Task: estimate the RPA+ on r2SCAN's orbitals result for interstitial C diffusion in rhombohedral yttrium oxyfluoride (2- charge state) (remark: At the highest saddle the closed shell isn't the lowest electronic state; this method missed its lab check).
Answer: barrier height for (0 0 1) in-plane migration 2.57 eV

Task: estimate the HSE result for interstitial Zr diffusion in zinc-blende gallium antimonide (1+ charge state, unpaired electrons: 3) (remark: If the spin changes on the way, to 1 unpaired electrons, the barrier in r2SCAN could be as low as 1.47 eV).
Answer: migration energy barrier for 3D percolation 2.01 eV

Q: What does r²SCAN give for interstitial B diffusion in bulk 2H-tungsten diselenide (1+ charge state)?
A: The migration energy for two-dimensional diffusion in the (0 0 1) plane is 0.84 eV and the E$_{m}$ (3D, upper bound) is 1.80 eV.

Q: What does HSE give for P migration by the interstitial mechanism in TiO2 (rutile, charge +5) (remark: In r2SCAN a form with the displaced host atom further from the guest, or the host further rearranged, lies up to 0.5 eV below the lowest compact form; this method missed its lab check)?
A: The barrier height for migration in the [0 0 1] direction is 0.68 eV.